Q: What does PET-OMat-S (machine-learned potential) give for B4 magnesium selenide (under biaxial strain of -4.5% in the (101̄0) plane)?
A: The ΔE vs. the undeformed cell is 21.77 meV per atom and the average in-plane normal stress (+ tensile, − compressive) is -2.879 GPa.